Calculations on SrPbHf2O6 (space group Imm2) with DFT (PBEsol) yield a shear sound speed (polycrystalline) of 2.976 km/s and a Debye temperature from elastic constants of 413.7 K.
Calculations on SrYAgSSe2 (space group Cmcm) with DFT (PBEsol) yield a shear sound speed (polycrystalline) of 2.327 km/s and a Debye temperature from elastic constants of 269.1 K.
With DFT (PBEsol), we obtain for Na3Tl2InO6 (space group C2/m) a shear sound speed (polycrystalline) of 2.531 km/s and a Debye temperature from elastic constants of 355.7 K.
Calculations on Bi2Sn2Zn2PAs (space group P1) with r2SCAN meta-GGA yield a shear sound speed (polycrystalline) of 2.072 km/s and a Debye temperature from elastic constants of 224.1 K.
With EAM (force field), we obtain for Al2TiMg5 (space group C222) (remark: doubtful: it relaxed to a cell whose proportions differ from the given one's by over 8%) a shear sound speed (polycrystalline) of 2.370 km/s and a Debye temperature from elastic constants of 293.3 K.
Calculations on SnSi7 (space group Cmm2) with r2SCAN meta-GGA yield a shear sound speed (polycrystalline) of 3.985 km/s and a Debye temperature from elastic constants of 464.5 K.
With PET-OMat-S (machine-learned potential), we obtain for CuZn2CoMg2 (space group C2/m) a shear sound speed (polycrystalline) of 2.809 km/s and a Debye temperature from elastic constants of 378.6 K.
With PET-MAD-S 1.6 (machine-learned potential), we obtain for K3CsFr2Br6 (space group C2/m) a shear sound speed (polycrystalline) of 1.303 km/s and a Debye temperature from elastic constants of 122.9 K.
Calculations on Mn3MoGe2C2 (space group P3m1) with DFT (PBEsol) yield a shear sound speed (polycrystalline) of 3.385 km/s and a Debye temperature from elastic constants of 502.8 K.
With DFT (PBEsol), we obtain for BaSn2S3 (space group C2/c) a shear sound speed (polycrystalline) of 1.394 km/s and a Debye temperature from elastic constants of 148.7 K.
With r2SCAN meta-GGA, we obtain for GaLa7O12 (space group P1) a shear sound speed (polycrystalline) of 2.523 km/s and a Debye temperature from elastic constants of 333.4 K.
Calculations on Al2Ga4InP7 (space group R3m) with DFT (PBEsol) yield a shear sound speed (polycrystalline) of 3.519 km/s and a Debye temperature from elastic constants of 422.6 K.
With DFT (PBEsol), we obtain for AlGaInN3 (space group Cm) a shear sound speed (polycrystalline) of 3.923 km/s and a Debye temperature from elastic constants of 564.8 K.
Calculations on In2ScLa5N2 (space group I4/mmm) with DFT (PBEsol) yield a shear sound speed (polycrystalline) of 2.617 km/s and a Debye temperature from elastic constants of 297.7 K.
Calculations on ZnHg2CdTe2S2 (space group Amm2) with Stillinger-Weber (force field) yield a shear sound speed (polycrystalline) of 1.813 km/s and a Debye temperature from elastic constants of 200.3 K.
With DFT (PBEsol), we obtain for hcp indium (space group P63/mmc) (initial space group Cmcm) a shear sound speed (polycrystalline) of 0.655 km/s and a Debye temperature from elastic constants of 75.31 K. Experiment gives In (A6 (tetragonal), I4/mmm) a transverse speed of sound of 710 m/s. Experiment gives In (I4/mmm) a Debye temperature of 108 K.
With DFT (PBEsol), we obtain for Zr3HfO8 (space group P1) a shear sound speed (polycrystalline) of 3.670 km/s and a Debye temperature from elastic constants of 538.4 K.
With DFT (PBEsol), we obtain for Ca5SrO6 (space group C2/m) a shear sound speed (polycrystalline) of 4.453 km/s and a Debye temperature from elastic constants of 607.5 K.
Calculations on Ga4Cu2As2SeS3 (space group C2) with PET-MAD-S 1.6 (machine-learned potential) yield a shear sound speed (polycrystalline) of 2.666 km/s and a Debye temperature from elastic constants of 322.8 K.
With HISS, we obtain for Pb2Rb2S3 (space group C2/m) a shear sound speed (polycrystalline) of 1.268 km/s and a Debye temperature from elastic constants of 129.8 K.
Calculations on Sn2Ge3Si3 (space group Pm) with DFT (PBEsol) yield a shear sound speed (polycrystalline) of 3.044 km/s and a Debye temperature from elastic constants of 347.0 K.
With DFT (PBEsol), we obtain for Ti4Si3C (space group Pm-3m) a shear sound speed (polycrystalline) of 3.450 km/s and a Debye temperature from elastic constants of 473.4 K.
Calculations on Bi2Au2K3Cs (space group Pm) with Hartree-Fock yield a shear sound speed (polycrystalline) of 0.973 km/s and a Debye temperature from elastic constants of 92.04 K.
With optPBE-vdW, we obtain for Al2GaIn3N6 (space group P3m1) a shear sound speed (polycrystalline) of 3.558 km/s and a Debye temperature from elastic constants of 495.4 K.